When a top Hf atom (originally bonded to 6 F) carrying 1 CH3 (the surface has 1 F fewer) on HfF4(-111) (1.78 nm² cell) is calculated with r²SCAN+rVV10, the atoms-in-molecules (AIM) Bader charge of Hf is 2.76 e, the total Bader charge on the ligands is -0.52 e, the outward displacement of the Hf atom is 0.03 Å, the minimum Hf-surface bond length is 2.06 Å and the number of remaining Hf–surface bonds is 4.